At the LDA level, CPZr2 in P4/mmm shows an elastic stiffness constant C13 of 57.88 GPa, an elastic stiffness constant C33 of 460.6 GPa, an elastic stiffness constant C44 of 91.35 GPa, a ν_VRH of 0.226, a longitudinal sound speed in the polycrystalline material of 7.611 km s⁻¹ and a v_t (polycrystal) of 4.531 km s⁻¹.
According to PBE, Zr2N2O in P1 (-4.5% uniaxial strain along [001]) has a distance from zirconium to the furthest atom in its first coordination sphere of 2.507 Å and an average transverse strain of 1.111 %.
According to LDA, collapsed tetragonal As2Fe2La in I4/mmm has a DOS within ~0.2 eV of E_F of 0.735 states/eV per atom.
According to PBEsol, HfO8Zr3 in P-4m2 (-1.6% biaxial strain in the (001) plane) has an average volume per atom of 10.8 Å3/atom.
At the AM05 level, a sheet of PdTaNbS6 (+1% biaxial strain in its plane) shows an electron work function of 5.51 eV.
At the rev-vdW-DF2 level, Pb4SSe3 in Pmm2 shows a heat of formation of -0.60 eV per atom.
According to PBEsol, AsGaLa2Ni2 in Imm2 (+1% biaxial strain in the (001) plane) has an average volume per atom of 20.5 Å3/atom.
According to WC, YSc2AlN4 in C2 (remark: doubtful: the gap is so narrow that the bands may be inverted) has an effective mass of electrons of 0.26 m_0.
At the r2SCAN level, As3Cd2Rb5 in I4/mmm (on the lattice of Cs5Cd2As3) shows a mean NN distance of 3.374 Å and a Rb-site bond distance averaged over the first neighbor shell of 3.752 Å.
At the PBEsol level, CsO2Sb in C2/c shows a heat of formation of -1.59 eV per atom.
At the r2SCAN level, Fe2Ni in I4/mmm shows a net magnetic moment μ of 2.07 μB per atom.
According to PBEsol, Ge3N4 in I-43d has an average volume per atom of 11.4 Å3/atom.
At the PET-OMat-S (machine-learned potential) level, AlAs5In4NSc in P3m1 shows an average volume per atom of 26.0 Å3/atom.
At the PBE level, BaO6Ru2Sr in Amm2 (+0.5% uniaxial strain along [100]) shows an average volume per atom of 13.0 Å3/atom.
According to LDA, GeSeSnTe in Pm (+3.6% shear strain between [100] and [010]) (remark: doubtful: the gap is so narrow that the bands may be inverted) has an effective mass of electrons of 0.14 m_0.
According to PBE+D3(BJ), Hf3Se10V2 in P-3m1 has a DOS within ~0.4 eV of E_F of 0.406 states/eV per atom, a spin polarization near the Fermi level of 60.40 % and a max. atomic spin moment m_s of 1.232 μB.
According to LDA, a two-dimensional structure of Br2Mn (remark: not the ground state) has a calculated bandgap energy of 0.85 eV.
According to PBEsol, AlGa5N6 in P31m (+3% biaxial strain in the (0001) plane) has a calculated E_g (direct) of 1.861 eV.
At the r2SCAN level, Mo3Sb2 in R-3m (at 6 GPa) shows an average volume per atom of 18.8 Å3/atom.
According to PBE, Cd3SSe2 in Cm has an average volume per atom of 28.6 Å3/atom.
At the PBE level, MnP-type PtSi (-1.2% biaxial strain in the (001) plane) shows an a-axis length of 5.591 Å, a unit cell dimension b of 3.582 Å, a cell parameter along the c axis of 6.067 Å, a ρ of 12.20 g/cm3, a mean NN distance of 2.434 Å and a minimum first-shell distance around Si of 2.434 Å. Measurements on PtSi (oP8, Pnma) find a = 5.93 Å (on the paper's own axes). Measurements on unstrained PtSi (Pnma) find a density of 12.4 g/cm³ (300 K).
At the PET-MAD-S 1.6 (machine-learned potential) level, In5Sn in R32 (remark: without LO-TO splitting) shows a highest Γ-point phonon frequency of 109 cm⁻¹.
According to PBE, WMoS2Se2 in Cm (+2.4% uniaxial strain along [001]) has a harmonic average of the effective mass of holes over crystal directions of 0.693 m_0.
At the MACE-MPA-0 (machine-learned potential) level, cubic perovskite EuO3Ti shows a heat of formation of -3.29 eV per atom.
According to HSE06@PBE, SnSi3O8 in R3m has a calculated bandgap energy of 5.12 eV.
According to GFN1-xTB (tight binding), CSi11 in Cm has an average volume per atom of 19.9 Å3/atom.
At the PW91 level, Al2B2Se7Sr in R32 shows a heat of formation of -0.64 eV per atom.
At the MS2 level, a two-dimensional structure of INW (remark: doubtful) shows an electron work function of 5.08 eV.
According to PET-OMAD-S (machine-learned potential), CdHg3STe3 in Pmm2 (+1.5% uniaxial strain along [100]) has an average volume per atom of 32.1 Å3/atom.
At the MACE-MPA-0 (machine-learned potential) level, Ni3Ga2Sn2 in Cm shows a bulk modulus B of 95 GPa.
At the PBEsol level, Ag2CuSn in Pmm2 (+0.8% biaxial strain in the (001) plane) shows an average volume per atom of 16.9 Å3/atom.
According to HSE06@PBE, O5Ta2 in Cm (+2.25% shear strain between [001] and [010]) has a calculated bandgap energy of 5.05 eV. In experiments on unstrained O5Ta2 (phase not stated), the band gap is 4.2 eV (300 K).